Simulation summary

| Formula | Theory | Remark | n (λ = 633 nm) |
|---|---|---|---|
| a-In$_{0.43}$Ga$_{0.4}$Sn$_{0.17}$O$_{1.585}$ | r²SCAN with HSE06's shift | a learned potential made the glass | 2.035 |
| a-In$_{0.67}$Sn$_{0.33}$O$_{1.665}$ | r²SCAN with HSE06's shift | a learned potential made the glass | 2.125 |
| amorphous Zn74Al18Sn8 oxide | r²SCAN with HSE06's shift | a learned potential made the glass | 1.942 |
| a-Sn$_{0.57}$In$_{0.2}$Ga$_{0.14}$Zn$_{0.09}$O$_{1.74}$ | r²SCAN with HSE06's shift | a learned potential made the glass | 2.068 |
| a-Zn$_{0.64}$Zr$_{0.25}$Ga$_{0.11}$O$_{1.305}$ | r²SCAN with HSE06's shift | a learned potential made the glass | 2.039 |
| amorphous C69H13Si11O7 at 2.649 g/cm³ | r²SCAN with HSE06's shift | a learned potential made the glass; this method failed a lab check: refractive index | 3.116 |
| a-Zn$_{0.51}$Ga$_{0.19}$Mg$_{0.17}$In$_{0.13}$O$_{1.16}$ | r²SCAN with HSE06's shift | a learned potential made the glass | 1.971 |
| a-Sn27.6Si3.4Zn3.4O65.5 | r²SCAN with HSE06's shift | a learned potential made the glass | 2.027 |
| a-Zn$_{0.49}$Sn$_{0.39}$Ga$_{0.12}$O$_{1.45}$ | r²SCAN with HSE06's shift | a learned potential made the glass | 2.052 |
| a-In$_{0.55}$Sn$_{0.28}$Zn$_{0.17}$O$_{1.555}$ | r²SCAN with HSE06's shift | a learned potential made the glass | 2.108 |
| a-In$_{0.52}$Ga$_{0.48}$O$_{1.5}$ | r²SCAN with HSE06's shift | a learned potential made the glass | 2.012 |
| a-Zn$_{0.33}$Mg$_{0.3}$In$_{0.29}$Hf$_{0.08}$O$_{1.225}$ | r²SCAN with HSE06's shift | a learned potential made the glass | 1.976 |
| a-In$_{0.39}$Ga$_{0.26}$Sn$_{0.26}$Al$_{0.09}$O$_{1.63}$ | r²SCAN with HSE06's shift | a learned potential made the glass | 2.030 |
| a-Si$_{0.69}$La$_{0.25}$Zr$_{0.06}$O$_{1.875}$ | r²SCAN with HSE06's shift | a learned potential made the glass | 1.679 |
| a-Hf$_{0.3}$In$_{0.3}$Sn$_{0.2}$Zn$_{0.2}$O$_{1.65}$ | r²SCAN with HSE06's shift | a learned potential made the glass | 2.063 |
| a-Si$_{0.34}$N$_{0.29}$C$_{0.28}$B$_{0.09}$ (mass density 2.743 g cm⁻³) | r²SCAN with HSE06's shift | a learned potential made the glass; this method failed a lab check: refractive index | 2.502 |
| a-Si$_{0.47}$N$_{0.24}$B$_{0.15}$C$_{0.14}$ (mass density 2.261 g cm⁻³) | r²SCAN with HSE06's shift | a learned potential made the glass; this method failed a lab check: refractive index | 3.108 |
| a-Si$_{0.61}$C$_{0.39}$ (mass density 2.637 g cm⁻³) | r²SCAN with HSE06's shift | a learned potential made the glass; this method failed a lab check: refractive index | 3.307 |
| a-Si–C (50 at.% Si and 50 at.% C, mass density 2.694 g cm⁻³) | r²SCAN with HSE06's shift | a learned potential made the glass; this method failed a lab check: refractive index | 2.827 |
| a-In$_{0.73}$Si$_{0.12}$Ge$_{0.1}$Hf$_{0.05}$O$_{1.635}$ | r²SCAN with HSE06's shift | a learned potential made the glass | 1.995 |
| a-Zn$_{0.63}$In$_{0.37}$O$_{1.185}$ | r²SCAN with HSE06's shift | a learned potential made the glass | 2.157 |
| a-In16.9Sn9.4Zr7.1Mg4.1O62.5 | r²SCAN with HSE06's shift | a learned potential made the glass | 2.064 |
| a-In$_{0.94}$Ga$_{0.06}$O$_{1.5}$ | r²SCAN with HSE06's shift | a learned potential made the glass | 2.149 |
| a-In$_{0.37}$Si$_{0.26}$Sn$_{0.2}$Zn$_{0.17}$O$_{1.645}$ | r²SCAN with HSE06's shift | a learned potential made the glass | 1.911 |
| a-In$_{0.61}$Zn$_{0.39}$O$_{1.305}$ | r²SCAN with HSE06's shift | a learned potential made the glass | 2.176 |
| amorphous H46C39B15 at 2.179 g/cm³ | r²SCAN with HSE06's shift | a learned potential made the glass; this method failed a lab check: refractive index | 2.382 |
| a-In$_{0.59}$Sn$_{0.18}$Zn$_{0.18}$Ga$_{0.05}$O$_{1.5}$ | r²SCAN with HSE06's shift | a learned potential made the glass | 2.137 |
| a-C$_{0.45}$Si$_{0.39}$B$_{0.16}$ (mass density 2.474 g cm⁻³) | r²SCAN with HSE06's shift | a learned potential made the glass; this method failed a lab check: refractive index | 3.013 |
| a-Zn$_{0.63}$Hf$_{0.25}$Mg$_{0.12}$O$_{1.25}$ | r²SCAN with HSE06's shift | a learned potential made the glass | 1.977 |
| a-Si$_{0.8}$La$_{0.2}$O$_{x}$N$_{y}$ (N/(N+O) = 0.5) | r²SCAN with HSE06's shift | a learned potential made the glass | 1.875 |
| a-Zn$_{0.35}$Sn$_{0.23}$Ga$_{0.22}$In$_{0.2}$O$_{1.44}$ | r²SCAN with HSE06's shift | a learned potential made the glass | 2.046 |